Simulation summary

formula & case & method & nearest-neighbour distance from the molecule's S to surface Ti [Å] & Bader net charge of the adsorbate [e] \\
\hline
clean TiN(100) surface & diethyl sulfide adsorbed, 1.16 nm² cell & r²SCAN+rVV10 & 2.68 & -0.03 \\